Computed values

- gaseous HfC10H27N3Si in the saturated vapor over solid Hf2(C6H15NSi)2(NMe2)4 (C6H15NSi has SMILES CC(C)(C)[Si](C)(C)[N-2]), crystalline molecular solid, P21/c symmetry, primitive-cell Z = 2: PBE0-D4//rev-vdW-DF2 (remark: the same calculation in rev-vdW-DF2 missed its lab check on differences between like compounds; melting and decomposition are ignored; this method overstates metal-organics' vapor pressures, on average over tenfold) mole fraction x at the 1 Torr vapor-pressure temperature 4.3e-35